First-principles data

hydrogen-passivated silicon (110) surface outside the reaction site, reaction SiH3* + H* → SiH2* + H2(g) (elimination from an adsorbed fragment; the group's H leaves with the other site's H) at two bonded surface atoms (Ge-SiH3 and Ge-H), 1.25 nm² slab cell by transition-state theory on HSE06-D3(BJ)//r²SCAN+rVV10 with a CCSD(T) cluster correction (remark: not checked against measurements; may be too high, as the path was followed without spin) -> common logarithm of the reaction rate constant over the barrier (s⁻¹) at T = 400 °C -6.2, common logarithm of the reaction rate constant over the barrier (s⁻¹) at T = 600 °C -1.8, common logarithm of the reaction rate constant over the barrier (s⁻¹) at T = 800 °C 1.0, common logarithm of the reaction rate constant over the barrier (s⁻¹) at T = 1000 °C 2.8
α-cristobalite SiO$_{2}$(101) surface with a single-silanol density of 4.9 nm⁻², reaction O-SiMe3* + MoO2Cl2 → O-MoO2Cl* + SiMe3Cl (inhibitor's displacement; following O-H* + SiMe3(NMe2) → O-SiMe3* + HNMe2; the grafted Si is bonded to one O of the surface), 1.63 nm² slab cell by transition-state theory on HSE06-D3(BJ)//r²SCAN+rVV10 (remark: not checked against measurements) -> log10 of the rate constant in s⁻¹ from the adsorbed state at 300 °C -7.9, log10 of the rate constant in s⁻¹ from the adsorbed state at 400 °C -5.1
otherwise saturated Cl/Si(001)-(2×1) surface, reaction SiHCl3(g) → SiCl3* + H* (dissociative adsorption) at the two atoms of one dimer (bare Si and bare Si), periodic cell with a 2.36 nm² cross section by transition-state theory on HSE06-D3(BJ)//r²SCAN+rVV10 with a ωB97M-V cluster correction (remark: r2SCAN+rVV10 missed its lab check on barriers) -> log10 of the rate constant (s⁻¹) for reaction from the adsorbed state at 800 °C 8.0, log10 of the rate constant (s⁻¹) for reaction from the adsorbed state at 1000 °C 8.6